spin-polarized r²SCAN+rVV10 on geometries relaxed without spin gives an MFM capacitor of tetragonal (P4mm) PbTiO$_3$ (001) with its Co-terminated CoAl(001) top and bottom electrodes shorted (16 cation planes thick, ending in TiO2 below and PbO above, CsCl-type CoAl strained to fit the film, abrupt single-domain model, at the bottom electrode) (remark: the same calculation in r2SCAN+rVV10 missed its lab check; carriers spilled into the film in r2SCAN+rVV10, so barriers and fields reflect a pinned band edge, not the interface; sensitive to spin; includes any change in the interface's bonding) a Δφ$_{Bn}$ on switching P from pointing toward the electrode to pointing away from it of 1.12 eV.